{"compound": "Ca2Ir4ZnSn3", "space_group": "No. 115", "method": "optB88-vdW", "theoretical band gap [eV]": 0.00}
{"compound": "Cd2Hg4Se3S3", "space_group": "No. 1", "method": "mBJ", "theoretical band gap [eV]": 0.89}
{"compound": "CsCr5Te8", "space_group": "C2/m", "system": "at 0.5 GPa", "method": "DFT-HSE06", "theoretical band gap [eV]": 0.00}
{"compound": "SrCoPdO6", "space_group": "P-31m", "system": "+1% uniaxial strain along [0001]", "method": "optPBE-vdW", "theoretical band gap [eV]": 0.00}
{"compound": "Ca2Si3O8", "space_group": "No. 12", "method": "mTASK", "theoretical band gap [eV]": 7.51}
{"compound": "Ag2SnCl6", "space_group": "R-3", "system": "-3% biaxial strain in the (0001) plane", "method": "PBEsol+D3", "theoretical band gap [eV]": 1.63}
{"compound": "Hf3TaS2Te5Se", "space_group": "No. 6", "system": "+1.5% (010) biaxial strain", "method": "DFT (LDA)", "theoretical band gap [eV]": 0.00}
{"compound": "BaHgSb2", "space_group": "No. 129", "method": "r2SCAN+rVV10", "theoretical band gap [eV]": 0.00}
{"compound": "SrAg3Al2", "space_group": "No. 191", "system": "-3% strain applied along the [0001] axis", "method": "DFT-PBEsol", "theoretical band gap [eV]": 0.00}
{"compound": "K5AuAs2", "space_group": "No. 166", "method": "evGW0@PBEsol", "theoretical band gap [eV]": 1.70}
{"compound": "C7H5NS5", "space_group": "No. 2", "system": "-1% strain applied along the [100] axis", "method": "r2SCAN+D4", "theoretical band gap [eV]": 1.12}
{"compound": "LuScTa2O8", "space_group": "P2", "method": "vdW-DF", "theoretical band gap [eV]": 4.13}
{"compound": "AuCuS", "space_group": "No. 63", "method": "DFT-r2SCAN", "remark": "doubtful: the gap is so narrow that the bands may be crossed or inverted", "theoretical band gap [eV]": 0.10}
{"compound": "RuIn3", "space_group": "No. 136", "system": "+0.5% strain applied along the [100] axis", "method": "DFT-HSE06", "theoretical band gap [eV]": 0.56}
{"compound": "Li2MgCl4", "space_group": "Cmmm", "method": "ωB97X", "theoretical band gap [eV]": 12.24}
{"compound": "C4H16B5NO11", "space_group": "No. 1", "system": "-0.75% (001) biaxial strain", "method": "HSE12", "theoretical band gap [eV]": 7.72}
{"compound": "Mg2CdZnTe4", "space_group": "No. 5", "method": "DFT-HSE06", "theoretical band gap [eV]": 2.41}
{"compound": "Zn4InGaO7", "space_group": "No. 194", "method": "DFT-HSE06", "theoretical band gap [eV]": 2.75, "measured": "Zn4InGaO7 (amorphous): optical gap 2.85 eV (298 K, nominal target composition, film Zn content differs, Tauc plot)"}
{"compound": "Cs2PoI6", "space_group": "No. 225", "system": "+1.5% (110) biaxial strain", "method": "r2SCAN+D3(BJ)", "theoretical band gap [eV]": 1.73}
{"compound": "Ba2SnWS6", "space_group": "No. 31", "method": "M05-2X", "theoretical band gap [eV]": 2.79}
{"compound": "Si3Bi4", "space_group": "No. 215", "system": "2 GPa", "method": "DFT-PBEsol", "theoretical band gap [eV]": 0.00}
{"compound": "Zr4P3O", "space_group": "No. 65", "system": "sheared by +3.6% between the [001] and [010] axes", "method": "rev-vdW-DF2", "theoretical band gap [eV]": 0.00}
{"compound": "KInC2O6", "space_group": "No. 148", "method": "DFT-HSE06", "theoretical band gap [eV]": 5.39}
{"compound": "CuSbS", "space_group": "Pmn21", "system": "on the lattice of CuSbSe", "method": "DFT-PBEsol", "theoretical band gap [eV]": 0.00}
{"compound": "monoclinic benzene (C6H6)", "space_group": "No. 14", "system": "2 GPa", "method": "HSE06+D3", "theoretical band gap [eV]": 5.09}
{"compound": "YHCl2", "space_group": "No. 194", "system": "+0.5% strain applied along the [1-100] axis", "method": "DD-RSH-CAM", "theoretical band gap [eV]": 6.60}
{"compound": "Hf2TlC", "space_group": "P63/mmc", "system": "+1.5% uniaxial strain along [0001]", "method": "HSE12s", "theoretical band gap [eV]": 0.00}
{"compound": "half-Heusler ScAuSn", "method": "DFT-r2SCAN", "theoretical band gap [eV]": 0.23}
{"compound": "PtVMoSe6", "space_group": "No. 8", "method": "PBEsol+DMFT", "theoretical band gap [eV]": 0.00}
{"compound": "K3Ag2AuAs2", "space_group": "C2/m", "system": "+1.2% biaxial strain in the (001) plane", "method": "HSEsol", "theoretical band gap [eV]": 1.56}
{"compound": "BiSbSe3", "system": "sheet", "method": "DFT (LDA)", "theoretical band gap [eV]": 0.54}
{"compound": "beta-CrPO4", "system": "spin-polarized, FM", "method": "DFT-HSE06", "theoretical band gap [eV]": 3.59}